DFT results

anatase TiO2 co-doped with 2 La on Ti and 2 Cl on O sites per 8 formula units, most stable configuration found, cell and ions fully relaxed, P-1 symmetry, ideal anatase axes (a ≤ b), single-domain response at fixed strain, T = 0 K by LDA (remark: the same calculation in r2SCAN+rVV10 missed its lab check; the anatase cell is probably only metastable; the anatase cell is partly reconstructed) → average static dielectric constant 17.3, ε_s along a 15.1, static dielectric tensor component ε_bb 20.7, static relative permittivity along the c axis 16.1